Computed values

Calculations on near-interfacial V_O defect with one S atom added, a-HfO₂ on a-In₂O₃ (2.4 Å into the amorphous In2O3 from interface 1) with HISS (remark: one site in one model; the glass itself may hold the carrier; includes a wider rearrangement of the stack; its depth differs with its charge; the same calculation in HSE06 missed its lab check) yield an ε(+4/0) − E_VBM, a-In₂O₃ of 2.63 eV.